Calculated properties

With DFT (PBEsol), we obtain for RbSn2Sb3O12 (R-3, #148) a CBM effective mass of 0.38 m₀.

Calculations on ordered SrHf0.5Zr0.5O3 (P4/m, #83) (with the lattice vectors of Sr2HfTiO6) with DFT (r2SCAN) yield a CBM effective mass of 0.50 m₀.

With DFT-LDA, we obtain for AgZn2GaO4 (P2/m, #10) a CBM effective mass of 0.42 m₀.

With DFT (PBEsol), we obtain for K2AgAlCl6 (Fm-3m, #225) ((001)-plane biaxial strain: +0.8%) a CBM effective mass of 0.31 m₀.

Calculations on PbHgTe2 (R3m, #160) ((0001)-plane biaxial strain: +1.2%) with DFT-LDA yield a CBM effective mass of 0.26 m₀.

With DFT (PBEsol), we obtain for BaPbSn2O6 (Imm2) a CBM effective mass of 0.52 m₀.

With DFT (PBE), we obtain for Ge2SiN4 (P21/m, #11) (uniaxial strain ∥ [001]: +2%) a CBM effective mass of 0.32 m₀.

Calculations on InGa2Al3N6 (Cm) (+1% uniaxial strain along [001], other dimensions held) with DFT (r2SCAN) yield a CBM effective mass of 0.24 m₀.

With DFT (PBE), we obtain for HgAlInO2Se2 (C2) a CBM effective mass of 0.24 m₀.

With DFT (PBEsol), we obtain for ordered MgSn0.5Si0.5O3 (Cm, #8) a CBM effective mass of 0.40 m₀.

Calculations on LiScAs2O7 (C2, #5) with DFT (r2SCAN) yield a CBM effective mass of 0.59 m₀.

Calculations on ordered Ge0.5Si0.5O2 (C2, #5) (at a pressure of 3 GPa) with DFT-LDA yield a CBM effective mass of 0.56 m₀.

With DFT (PBEsol), we obtain for GeSiN2O (P21, #4) ((100)-plane biaxial strain: +3%) a CBM effective mass of 0.46 m₀.

With PBE+D3(BJ), we obtain for CsMgF3 (Pm-3m, #221) (with the lattice vectors of RbMgF3) a CBM effective mass of 0.43 m₀.

With RPBE, we obtain for ordered Mg0.4Zn0.6O (Imm2, #44) a CBM effective mass of 0.27 m₀.

With DFT (PBE), we obtain for Na2H4NiSe2O10 (P-1) (+2% biaxial strain in the (100) plane, other dimensions held) (remark: doubtful: the differences between the cells may be largely numerical noise or rounding) a CBM effective mass of 4.41 m₀.

With optB88-vdW, we obtain for ordered Ba0.5Sr0.5TiO3 (P4mm, #99) a CBM effective mass of 0.61 m₀.

With PBE+D3(BJ), we obtain for InGa3Se4 (P3m1) a CBM effective mass of 0.09 m₀.

Calculations on ordered Si0.5Ge0.5 (R3m, #160) with DFT (PBE) yield a CBM effective mass of 0.28 m₀.

With vdW-DF2, we obtain for ordered Mg0.5Zn0.5SiN2 (Pc, #7) a CBM effective mass of 0.35 m₀.

Calculations on a sheet of Re2Se3S (+0.75% biaxial strain in its plane) with DFT (PBEsol) (remark: doubtful) yield a CBM effective mass of 1.12 m₀.

With DFT (PBEsol), we obtain for Bi2VAsO8 (I-4, #82) ((110)-plane biaxial strain: -0.8%) (remark: doubtful) a CBM effective mass of 2.32 m₀.

Calculations on YAlO3 (I4/mcm, #140) with DFT (PBEsol) yield a CBM effective mass of 0.63 m₀.

With PBE+D3(BJ), we obtain for In2SeS (P-6m2) a CBM effective mass of 0.10 m₀.